Simulation summary

Calculations on (001)-oriented polar orthorhombic Hf0.5Zr0.5O2 (space group Pca2_1) between short-circuited (110)-oriented tungsten electrodes (8 cation planes thick, ordered alloy, bcc W strained to fit the film, abrupt single-domain model, polarization counted from cubic fluorite, with 1/2 O added and 1/2 H added for each outermost cation at its top interface, polarized toward the top interface) with TASK on r2SCAN+rVV10 geometries (remark: not checked against measurements) yield a shift in the top-electrode electron injection barrier, referenced to the stoichiometric interface of -0.31 eV.